Simulation summary

When Cu(110) slab, initially bare, with F surface coverage of 16.7 atoms per square nanometre (0.72 nm² cell) is calculated with r2SCAN+rVV10 (remark: a rebuilt layer, which a real surface needn't reach; from a provisional projection), the mean ICOHP of the intact back bonds to Cu before the modification (surface Cu bonded to 1 F of the added atoms) is -0.83 eV and the mean ICOHP of the intact back bonds to Cu after the modification (surface Cu bonded to 1 F of the added atoms) is -0.84 eV.